We ran DFT (PBE) on Ni$_3$NbMg$_2$Sb$_3$ (P3m1) and found that its magnetic moment per atom is 0.00 μ_B/atom.